crystal & symmetry & functional & result \\
\hline
AgGaSiS4 & I-4 & PBEsol, quasi-harmonic to first order & orientationally averaged linear TEC α at room temperature (GGA-PBEsol) 9.7 ppm/°C; thermodynamic Gruneisen parameter γ_th from PBEsol at room temperature 0.72; thermal pressure coefficient αK_T at room temperature (PBEsol) 1.22 MPa/K; a-axis thermal expansion coefficient at room temperature (PBEsol) 18.2 ppm/°C; PBEsol linear thermal expansion coefficient along the b axis at room temperature 18.2 ppm/°C; CTE ∥ c at room temperature (PBEsol) -7.2 ppm/°C \\
Ca3Gd2Nb5N10 & R-3m & PBEsol, quasi-harmonic to first order & orientationally averaged linear TEC α at room temperature (GGA-PBEsol) 8.6 ppm/°C; mean linear CTE (300–1000 K, PBEsol) 10.0 ppm/°C; thermodynamic Gruneisen parameter γ_th from PBEsol at room temperature 1.98; thermal pressure coefficient αK_T at room temperature (PBEsol) 5.45 MPa/K \\
Ag2AuIn5Bi & I-4m2 & PBEsol, quasi-harmonic to first order & orientationally averaged linear TEC α at room temperature (GGA-PBEsol) 18.3 ppm/°C; thermodynamic Gruneisen parameter γ_th from PBEsol at room temperature 2.00; thermal pressure coefficient αK_T at room temperature (PBEsol) 3.36 MPa/K \\
YRh2Ge2 & I4/mmm & PBEsol, quasi-harmonic to first order & orientationally averaged linear TEC α at room temperature (GGA-PBEsol) 9.5 ppm/°C; mean linear CTE (300–1000 K, PBEsol) 10.1 ppm/°C; thermodynamic Gruneisen parameter γ_th from PBEsol at room temperature 1.82 \\